First-principles data

amorphous HfO2 between TiN(001) electrodes with 5.2 more O per nm², Hf atom (bonded to 6 O at 1.97 to 2.33 Å and 1 N at 2.54 Å; 2.5 Å into the amorphous HfO2 from the electrode's outer plane) in a stack by LAK ΔSCF on r²SCAN geometries (remark: atoms' shifts narrowly missed their lab check; one small model of the interface; the stack has a lower, rebuilt form; the oxide's binding energies are probably too high) -> ΔEB(Hf 4f) relative to HfF4 vapor (solid referred to the Fermi level, vapor to the vacuum level) -9.03 eV